First-principles data

ωB97M-V/SMD//B3LYP-D4 with no outer waters run on aqueous speciation reaction [Zr(OH)4(H2O)2] + HNO2 = [Zr(NO2)(OH)3(H2O)2] + H2O, ligand, in any protonation state: nitrite (remark: not checked against measurements, and ωB97M-V/SMD's mean absolute error on binding constants is 8.1 log units) finished: decadic logarithm of K_eq at 25 °C = 4.0, Δ_rG° at 25 °C = -22.8 kJ mol⁻¹
PBE0-D3(BJ)/SMD//B3LYP-D4 run on reaction of HF with B(OH)2–NHSiH3 (model compound for SiBN) that cleaves the B–N linkage in aqueous solution, 3 further explicit waters, etchant at 1 mol/L, associative path (remark: this method missed its lab check) finished: Gibbs energy of activation at 25 °C taken as the largest increase from the reactants or any preceding minimum = 73.7 kJ mol⁻¹, log10(k_Eyring/s⁻¹) per bond at 25 °C with 1 mol/L etchant = -0.1